Simulation summary

| Compound | Space group | Functional | Density of states within about 0.4 eV of the Fermi level [states/eV per atom] | Shear modulus (Hill average) [GPa] | Young's modulus (Hill average) [GPa] | Elastic constant C11 [GPa] | Elastic constant C12 [GPa] | Elastic constant C44 [GPa] |
|---|---|---|---|---|---|---|---|---|
| HfZr3N | Pm-3m | PBEsol | 0.822 | 80.10 | 203.5 | 236.2 | 103.3 | 90.77 |